Simulation summary

[HSE06] alpha-quartz SiO2 (P3221), Mg on Si's site next to a vacancy of O, in its lowest form at each charge (remark: the supercell may bias an open shell's anisotropy; not checked against measurements): rate of change of the formation energy with equibiaxial tensile strain in (001), charge -1, Fermi level at the top of the valence band = -92 meV/%, strain derivative of the defect formation energy for uniaxial stress along [100] (tensile strain positive), charge state -1, E_F at the VBM, minimum over defect orientations = -68 meV/%, max ∂E_form/∂ε for [100] uniaxial stress, tension positive, maximum taken over orientations, charge state q = -1, ε_F = VBM = -7 meV/%
[HSE06 ΔSCF on r2SCAN+rVV10 geometries] hydrogen-passivated Si(100)-2×1 surface with a single H on every dimer atom, Cl atom (bonded to Ta; Cl-Ta 2.25 Å) of intact adsorbed TaCl5, 0.85 nm⁻² coverage (remark: its lab check passed, but had no case like this): Cl 2p3/2 binding energy (referenced to the vacuum level of the adsorbate-free surface, calibrated to one measured line) = 204.62 eV
[LAK + Landauer transport] C solute occupying an interstitial site at a Σ75 (3 -4 0)/(2 -11 10) asymmetric boundary in bcc Mo, θ = 52.2°, site at rank 3 of 140 in descending stability according to a machine-learned interatomic potential, solute atoms per area 0.67 nm⁻² (remark: the same calculation in r2SCAN missed its lab check on pure metals' clean boundaries): segregation-induced change in GB specific resistance = 0.023 fΩ m², area-specific resistance = 1.02 fΩ m², mean probability of electron backscattering into the (3 -4 0) grain for incidence from that grain = 54.1 %, mean probability of electron backscattering into the (2 -11 10) grain for incidence from that grain = 53.4 %, Landauer conductance per unit area = 0.5257 ×10¹⁵ S/m²
[harmonic transition-state theory on optB88-vdW//rev-vdW-DF2] dissociation of adsorbed CH2CHC(O)CHCHC into adsorbed CH2CHC(O)CHCC and H on Rh(211) (remark: the same calculation in rev-vdW-DF2 missed its lab check on barriers): log10 k_f(200 °C) in s⁻¹ = 5.9, log10 k_f(300 °C) in s⁻¹ = 7.3, log10 k_f(400 °C) in s⁻¹ = 8.2, log10 of the reverse reaction rate per site in s⁻¹ at unit coverages and 300 °C = 7.6